Simulation summary

DD-PBE0 on HSE06 geometries predicts that a substitutional Ru impurity at the Ga site in GaN (gallium(III) nitride) (charge 0, spin 1/2, about Cs symmetry, nucleus: Ga with 4 N at 1.94 to 1.95 Å, 3.17 Å from the atom with the most spin, mean of 2 alike) has a ⁶⁹Ga quadrupole coupling constant of -3.56 MHz and an integrated spin magnetization in the atom's Voronoi volume of 0.000 electrons.
HSE06 gives a Be–Sn defect pair (Be_{Ga}–Sn_{Ga}) in β-gallium(III) oxide (charge +1, spin 1/2, on the Ga site with 4 O at a mean 1.84 Å and the Ga site with 6 O at a mean 2.00 Å, about Cs symmetry, nucleus: Ga with 4 O at 1.83 to 1.88 Å, 3.36 Å from the atom with the most spin, mean of 2 alike) a ⁶⁹Ga quadrupole coupling constant of 21.2 MHz, a η of 0.25 and an integrated spin magnetization in the atom's Voronoi volume of 0.000 electrons.